DFT results

Task: estimate the r2SCAN+rVV10//rev-vdW-DF2 result for HCN(a) → CH(a) + N(a) on the Ru(10-11) facet (remark: the same calculation in rev-vdW-DF2 missed its lab check).
Answer: activation barrier from the adsorbed reactant 0.82 eV and energy of the transition state relative to the gas-phase reactant -1.84 eV